Simulation summary

a-InGaZnO (In:Ga:Zn = 2:1:2), In atom (bonded to 6 O; 3.85 Å from the defect) at an O vacancy holding one H (charge -1; as H on metal; the missing O was bonded to 2 Ga and 1 Zn; nearest metals Zn at 1.7 Å, Ga at 1.8 Å, Ga at 2.6 Å, Zn at 2.9 Å and In at 3.2 Å); r2SCAN (remark: not checked against measurements; a learned potential made the glass; it may ionize in a larger cell; metals trap two of the electrons, and in HSE06 such forms are almost never as stable as charge +1; includes a lasting rearrangement of the glass; without the cell's charged background, about 0.2 eV higher per unit of positive charge; with the core hole its sign may differ); initial-state In 1s binding-energy shift (relative to its element's mean in the defect-free film) -0.22 eV; initial-state In 1s binding-energy shift (relative to the same atom without the defect) -0.06 eV
a-InGaZnO (In:Ga:Zn = 2:1:1), In atom (bonded to 6 O; 3.88 Å from the defect) at an O vacancy holding one H (charge -1; as H on metal; the missing O was bonded to 3 In and 1 Zn; nearest metals Zn at 1.8 Å, In at 2.2 Å, In at 2.7 Å, In at 2.8 Å and In at 3.4 Å); r2SCAN (remark: not checked against measurements; a learned potential made the glass; it may ionize in a larger cell; metals trap two of the electrons, and in HSE06 such forms are almost never as stable as charge +1; without the cell's charged background, about 0.2 eV higher per unit of positive charge; with the core hole its sign may differ); initial-state In 1s binding-energy shift (relative to its element's mean in the defect-free film) 0.33 eV; initial-state In 1s binding-energy shift (relative to the same atom without the defect) 0.11 eV
a-InGaZnO4 cooled at a rate of 3 × 10¹² K/s, In atom (bonded to 5 O; to 6 O without the defect; 2.57 Å from the defect) at an O vacancy holding two H (charge 0; as two H on metals; the missing O was bonded to 2 In, 1 Ga and 1 Zn; nearest metals Ga at 1.7 Å, Zn at 2.0 Å, In at 2.2 Å, In at 2.6 Å and Zn at 3.3 Å); r2SCAN (remark: not checked against measurements; a learned potential made the glass; with the core hole its sign may differ); initial-state In 1s binding-energy shift (relative to its element's mean in the defect-free film) 0.38 eV; initial-state In 1s binding-energy shift (relative to the same atom without the defect) 0.22 eV
In2O3 in the amorphous phase, In atom (bonded to 5 O; 3.54 Å from the defect) at interstitial H (charge -1; as a hydroxyl; nearest metals In at 2.6 Å, In at 2.7 Å, In at 3.0 Å, In at 3.1 Å and In at 3.2 Å); r2SCAN (remark: not checked against measurements; a learned potential made the glass; it may ionize in a larger cell; metals trap two of the electrons, and in HSE06 such forms are almost never as stable as charge +1; includes a lasting rearrangement of the glass; without the cell's charged background, about 0.2 eV higher per unit of positive charge; with the core hole its sign may differ); initial-state In 1s binding-energy shift (relative to its element's mean in the defect-free film) -0.14 eV; initial-state In 1s binding-energy shift (relative to the same atom without the defect) -0.41 eV
amorphous In-Ga-Zn oxide (In:Ga:Zn = 10:1:1), In atom (with a share of the trapped electrons; neighbours O at 2.12, 2.13, 2.15 and 2.35 Å; nearest metal Zn at 3.00 Å; 2.68 Å from the defect) at interstitial H (charge -1; as a hydroxyl; nearest metals In at 2.6 Å, In at 2.7 Å, In at 2.7 Å, In at 2.8 Å and In at 2.9 Å); r2SCAN (remark: not checked against measurements; a learned potential made the glass; it may ionize in a larger cell; metals trap two of the electrons, and in HSE06 such forms are almost never as stable as charge +1; without the cell's charged background, about 0.2 eV higher per unit of positive charge; with the core hole its sign may differ); initial-state In 1s binding-energy shift (relative to its element's mean in the defect-free film) 0.68 eV; initial-state In 1s binding-energy shift (relative to the same atom without the defect) 0.57 eV
amorphous InGaO_x (In/Ga = 3/1), In atom (with a share of the trapped electrons; neighbours O at 2.08, 2.10, 2.19, 2.27 and 2.38 Å; nearest metal In at 3.05 Å; 5.49 Å from the defect) at interstitial H (charge -1; as a hydroxyl; nearest metals In at 2.6 Å, Ga at 2.6 Å, In at 2.8 Å, In at 2.8 Å and In at 3.1 Å); r2SCAN (remark: not checked against measurements; a learned potential made the glass; it may ionize in a larger cell; metals trap two of the electrons, and in HSE06 such forms are almost never as stable as charge +1; includes a lasting rearrangement of the glass; without the cell's charged background, about 0.2 eV higher per unit of positive charge; with the core hole its sign may differ); initial-state In 1s binding-energy shift (relative to its element's mean in the defect-free film) -0.20 eV; initial-state In 1s binding-energy shift (relative to the same atom without the defect) 0.42 eV
amorphous InZnO_x (In/Zn = 1/1), In atom (bonded to 5 O; 2.60 Å from the defect) at interstitial H (charge +1; as a hydroxyl; nearest metals Zn at 2.3 Å, Zn at 2.5 Å, In at 2.6 Å, Zn at 2.9 Å and In at 2.9 Å); r2SCAN (remark: not checked against measurements; a learned potential made the glass; without the cell's charged background, about 0.2 eV higher per unit of positive charge; with the core hole its sign may differ); initial-state In 1s binding-energy shift (relative to its element's mean in the defect-free film) 0.37 eV; initial-state In 1s binding-energy shift (relative to the same atom without the defect) -0.01 eV
a-InGaZnO (In:Ga:Zn = 3:1:2), In atom (neighbours O at 2.06, 2.16, 2.16, 2.18 and 2.28 Å; nearest metal Ga at 3.16 Å; 2.3 Å from the defect) at an O vacancy (charge +2; the missing O was bonded to 2 In, 1 Ga and 1 Zn; nearest metals In at 2.1 Å, In at 2.3 Å, Ga at 2.4 Å, Zn at 2.9 Å and Ga at 3.3 Å); r2SCAN (remark: not checked against measurements; a learned potential made the glass; includes a lasting rearrangement of the glass; without the cell's charged background, about 0.2 eV higher per unit of positive charge; with the core hole its sign may differ); initial-state In 1s binding-energy shift (relative to its element's mean in the defect-free film) 0.38 eV; initial-state In 1s binding-energy shift (relative to the same atom without the defect) 0.31 eV
amorphous InGaO_x (In/Ga = 1/5), In atom (bonded to 6 O; 3.99 Å from the defect) at an O vacancy (charge 0; the missing O was bonded to 2 In and 2 Ga; nearest metals In at 2.0 Å, In at 2.0 Å, Ga at 2.1 Å, Ga at 2.5 Å and Ga at 3.1 Å); r2SCAN (remark: not checked against measurements; a learned potential made the glass; with the core hole its sign may differ); initial-state In 1s binding-energy shift (relative to its element's mean in the defect-free film) -0.34 eV; initial-state In 1s binding-energy shift (relative to the same atom without the defect) -0.02 eV
a-InGaZnO (In:Ga:Zn = 4:2:3), In atom (bonded to 6 O; 3.63 Å from the defect) at an O vacancy (charge +2; the missing O was bonded to 2 In, 1 Ga and 1 Zn; nearest metals Ga at 2.0 Å, In at 2.1 Å, In at 2.5 Å, Zn at 2.6 Å and Zn at 3.2 Å); r2SCAN (remark: not checked against measurements; a learned potential made the glass; without the cell's charged background, about 0.2 eV higher per unit of positive charge; with the core hole its sign may differ); initial-state In 1s binding-energy shift (relative to its element's mean in the defect-free film) -0.53 eV; initial-state In 1s binding-energy shift (relative to the same atom without the defect) -0.05 eV
amorphous In-Ga-Zn oxide (In:Ga:Zn = 2:2:1), In atom (with a share of the trapped electrons; neighbours O at 2.15, 2.17, 2.20 and 2.34 Å; nearest metal In at 2.85 Å; 2.62 Å from the defect) at interstitial H (charge -1; as a hydroxyl; nearest metals Ga at 2.4 Å, In at 2.6 Å, In at 2.6 Å, In at 2.6 Å and In at 2.9 Å); r2SCAN (remark: not checked against measurements; a learned potential made the glass; it may ionize in a larger cell; metals trap two of the electrons, and in HSE06 such forms are almost never as stable as charge +1; without the cell's charged background, about 0.2 eV higher per unit of positive charge; with the core hole its sign may differ); initial-state In 1s binding-energy shift (relative to its element's mean in the defect-free film) -0.02 eV; initial-state In 1s binding-energy shift (relative to the same atom without the defect) 0.32 eV
amorphous InGaO_x (In/Ga = 1/2), In atom (neighbours O at 2.19, 2.21, 2.23, 2.28 and 2.30 Å; H at 1.87 Å; nearest metal Ga at 3.14 Å; 1.87 Å from the defect) at interstitial H (charge -1; as H on metal; nearest metals In at 1.9 Å, In at 1.9 Å, Ga at 2.7 Å, Ga at 2.8 Å and Ga at 3.3 Å); r2SCAN (remark: not checked against measurements; a learned potential made the glass; usually not the lowest form at this charge; without the cell's charged background, about 0.2 eV higher per unit of positive charge; with the core hole its sign may differ); initial-state In 1s binding-energy shift (relative to its element's mean in the defect-free film) 0.47 eV; initial-state In 1s binding-energy shift (relative to the same atom without the defect) 0.21 eV